Calculated properties

dissociative electron ionisation of an isolated IrO2H2 molecule giving neutral IrO2H, H⁺ and 2 outgoing electrons; r2SCAN-D4//ωB97X-D3(BJ) (remark: not checked against measurements); 0 K thermochemical limit for the reaction: 15.63 eV
dissociative electron attachment to gas-phase RuI2(CO)4 yielding I⁻ and RuI(CO)4; ωB97M-V//ωB97X-D3(BJ) (remark: not checked against measurements); 0 K thermochemical limit for the reaction: -0.76 eV
electron-impact cracking of InCl3(AsH3) gas to InCl2(AsH3)⁺ + Cl + 2e⁻; B2GP-PLYP-D3(BJ)//ωB97X-D3(BJ) (remark: not checked against measurements); 0 K thermochemical limit for the reaction: 10.87 eV
the gas-phase dissociative electron attachment e⁻ + AlMe2(SiMe3) → AlMe(SiMe3) + CH3⁻; PBE0-D3(BJ)//ωB97X-D3(BJ) (remark: not checked against measurements); 0 K thermochemical limit for the reaction: 3.34 eV
the gas-phase dissociative electron attachment e⁻ + RuH(PF3)3 → Ru(PF3)3⁻ + H; PBE0-D3(BJ)//ωB97X-D3(BJ) (remark: not checked against measurements); 0 K thermochemical limit for the reaction: 0.22 eV
gas-phase ion-pair formation e⁻ + 1-C4H8 → CH2CHCH2CH2⁺ (rearranged) + H⁻ + e⁻, parent molecule: 1-butene; ωB97M-V//ωB97X-D3(BJ) (remark: not checked against measurements); 0 K thermochemical limit for the reaction: 10.10 eV
dissociative electron ionisation of an isolated NbOF2 molecule giving neutral NbF2, O⁺ and 2 outgoing electrons; PBE0-D3(BJ)//ωB97X-D3(BJ) (remark: not checked against measurements); 0 K thermochemical limit for the reaction: 20.86 eV
gas-phase dissociative ionization e⁻ + MoO2Cl2(NHMe2) → MoOCl2(NHMe2) + O⁺ + 2 e⁻; r2SCAN-D4//ωB97X-D3(BJ) (remark: not checked against measurements; a ground state's spin is unsure); 0 K thermochemical limit for the reaction: 19.66 eV
electron-impact cracking of SnCl3(OAc) gas to SnCl2(OAc)⁺ + Cl + 2e⁻; ωB97M-V//ωB97X-D3(BJ) (remark: not checked against measurements); 0 K thermochemical limit for the reaction: 11.13 eV
the gas-phase ion-pair formation e⁻ + AsH2(NEt2) → AsH(NEt2)⁺ + H⁻ + e⁻; ωB97M-V//ωB97X-D3(BJ) (remark: not checked against measurements); 0 K thermochemical limit for the reaction: 8.62 eV
the gas-phase ion-pair formation e⁻ + ZnCl(O2CH) → Zn(O2CH)⁺ + Cl⁻ + e⁻; ωB97M-V//ωB97X-D3(BJ) (remark: not checked against measurements); 0 K thermochemical limit for the reaction: 9.08 eV
the gas-phase ion-pair formation e⁻ + TiEtCl → TiEt⁺ (rearranged) + Cl⁻ + e⁻; PBE0-D3(BJ)//ωB97X-D3(BJ) (remark: not checked against measurements); 0 K thermochemical limit for the reaction: 7.45 eV
the gas-phase dissociative ionization e⁻ + Ir(Me-amd)(C2H4)2 → Ir(C2H4)2 + Me-amd⁺ (rearranged) + 2 e⁻, Me-amd: N,N'-dimethylacetamidinato; PBE0-D3(BJ)//ωB97X-D3(BJ) (remark: not checked against measurements); 0 K thermochemical limit for the reaction: 11.63 eV
gas-phase ion-pair formation e⁻ + GaMe(iBu) → GaMe⁺ + iBu⁻ + e⁻; r2SCAN-D4//ωB97X-D3(BJ) (remark: not checked against measurements); 0 K thermochemical limit for the reaction: 9.10 eV
electron-impact cracking of PFBr gas to PBr⁺ + F + 2e⁻; r2SCAN-D4//ωB97X-D3(BJ) (remark: not checked against measurements); 0 K thermochemical limit for the reaction: 13.87 eV
the gas-phase dissociative ionization e⁻ + TeMe(CF3) → Te(CF3) + CH3⁺ + 2 e⁻; r2SCAN-D4//ωB97X-D3(BJ) (remark: not checked against measurements); 0 K thermochemical limit for the reaction: 12.31 eV
gas-phase dissociative electron attachment e⁻ + YCl2(NEtMe) → YCl2⁻ + NEtMe; ωB97M-V//ωB97X-D3(BJ) (remark: not checked against measurements); 0 K thermochemical limit for the reaction: 2.21 eV
dissociative electron ionisation of an isolated SiF(OH)3 molecule giving neutral Si(OH)3, F⁺ and 2 outgoing electrons; PBE0-D3(BJ)//ωB97X-D3(BJ) (remark: not checked against measurements); 0 K thermochemical limit for the reaction: 24.20 eV
dissociative electron ionisation of an isolated SiCl3(SH) molecule giving neutral SiCl2(SH), Cl⁺ and 2 outgoing electrons; ωB97M-V//ωB97X-D3(BJ) (remark: not checked against measurements); 0 K thermochemical limit for the reaction: 17.68 eV
the gas-phase dissociative electron attachment e⁻ + MoSCl → MoCl + S⁻; r2SCAN-D4//ωB97X-D3(BJ) (remark: not checked against measurements); 0 K thermochemical limit for the reaction: 2.39 eV
gas-phase dissociative electron attachment e⁻ + B(CH2SiMe3)Cl2 → B(CH2SiMe3)Cl⁻ + Cl; B2GP-PLYP-D3(BJ)//ωB97X-D3(BJ) (remark: not checked against measurements); 0 K thermochemical limit for the reaction: 4.61 eV
Cl atom elimination from TiHCl upon gas-phase electron capture to leave the TiH⁻ anion; r2SCAN-D4//ωB97X-D3(BJ) (remark: not checked against measurements); 0 K thermochemical limit for the reaction: 4.30 eV
H atom elimination from TaH3 upon gas-phase electron capture to leave the TaH2⁻ anion; CCSD(T)//ωB97X-D3(BJ) (remark: not checked against measurements; a ground state's spin is unsure); 0 K thermochemical limit for the reaction: 2.14 eV
gas-phase ion-pair formation e⁻ + W(NtBu)2 → W(NtBu)⁻ + NtBu⁺ (rearranged) + e⁻; ωB97M-V//ωB97X-D3(BJ) (remark: not checked against measurements; spin-contaminated); 0 K thermochemical limit for the reaction: 10.62 eV